{"formula": "fluorinated monoclinic HfO2(-111) with a surface F density of 18.3 × 10¹⁴ cm⁻²", "case": "O atom (bonded to C and Al, and to Hf of the surface) of intact adsorbed AlMe2(OiPr), adsorption density 0.76 nm⁻²", "xc": "HSE06 ΔSCF on r²SCAN+rVV10 geometries", "remark": "not checked against measurements; the surface is metastable, as it has a lower form; a bond of the surface opens", "core-level O 1s binding-energy shift (relative to O bonded to C and Al in gaseous AlMe2(OiPr)) [eV]": 2.57}
{"formula": "monoclinic O2Zr", "sg": "P21/c", "case": "hafnium dopant on a zirconium site paired with a hydrogen interstitial defect, charge -1, atom: O with 1 Hf at 2.09 Å and 3 Zr at 2.14 to 2.32 Å, 2.1 Å from the defect", "xc": "r²SCAN ΔSCF", "remark": "such values missed their lab check", "core-level O 1s binding-energy shift (relative to the same site in the perfect crystal) [eV]": -0.48, "core-level O 1s binding-energy shift (relative to the mean over O's sites in the perfect crystal) [eV]": -0.26, "initial-state part of the O 1s shift (relative to the same site in the perfect crystal) [eV]": -0.47, "final-state (screening) part of the O 1s shift (relative to the same site in the perfect crystal) [eV]": -0.01}